crystal; symmetry; case; method; remark; bulk modulus [GPa]; experimental value
Sc₂Au₂Cd₃; C2/m; -; PET-MAD-S 1.6 (machine-learned potential); -; 75; -
SrLaFeSnO6; Pc; -; GGA-PBEsol; not the ground state; 161; -
LiBiO₃; R3c; -; GGA-PBEsol; -; 97; -
IrCo; Pm3̄m; lattice parameters set to IrAl values; r2SCAN meta-GGA; -; 232; -
MnPt6In; P4/mmm; -; SevenNet-0 (machine-learned potential); -; 201; -
SrNi₃O₄; Pm3̄n; -; rigid-ion Morse (force field); -; 121; -
Sc₂GeSe₄; Fd3̄m; -; r2SCAN meta-GGA; -; 56; -
ZrSe₂; R3̄m; lattice parameters set to SnSe₂ values; rev-vdW-DF2; -; 27; -
Ba₂Ca₄TiO₈; I4/mmm; -; rigid-ion Morse (force field); -; 78; -
Pt₄PdFe₇; P1̄; -; PET-OMat-S (machine-learned potential); -; 157; -
Li₂SiSeO₆; R3; lattice parameters set to Li₂SiTeO₆ values; PET-OMat-S (machine-learned potential); -; 60; -
Ba₂Ag₂S₂Se; C2/m; -; GGA-PBEsol; -; 45; -
SrIrNi; Imma; -; HSE06 hybrid DFT; -; 118; -
double perovskite NaBa₂O₆I; -; -; GGA-PBEsol; -; 87; -
TiAlRu; Pmma; -; PET-OMAD-S (machine-learned potential); -; 143; -
TiTcPdAl; F-43m; -; GGA-PBEsol; -; 202; -
YTlSe₂; R3̄m; -; GGA-PBEsol; -; 45; -
CrSn₂TaO₈; Immm; -; MACE-MPA-0 (machine-learned potential); -; 195; -
SrPtSi₃; I4mm; -; PET-OMat-S (machine-learned potential); -; 96; -
Cd2Hg2STe3; P3m1; -; GGA-PBEsol; -; 44; -
GaAs; P6₃/mmc; lattice parameters set to AlAs values; r2SCAN meta-GGA; -; 104; unstrained GaAs (zincblende, F-43m): bulk modulus 75.5 GPa (300 K)
AgAuPbO₂; C2/c; -; GGA-PBEsol; -; 55; -
Na₂MgGeS₄; I4̄2m; -; GGA-PBEsol; -; 35; -
W₂N; P3̄1m; -; MACE-MPA-0 (machine-learned potential); -; 281; -